Simulation summary

With r2SCAN with HSE06 band edges, we obtain for a Cl dopant on an O site in W2O3(PO4)2 in Pnma (4c site (0.49, 0.25, 0.11), most favorable growth conditions for this defect) (remark: further charges may be stable) an energy of defect formation with the Fermi level at the gap centre of -0.88 eV.